First-principles data

La4Pt4Bi3Sb (P-43m) by PBEsol0 (remark: doubtful: it includes the strain energy of another functional's geometry) => mixing enthalpy with respect to F-43m LaPtBi and F-43m LaPtSb 4.242 meV/atom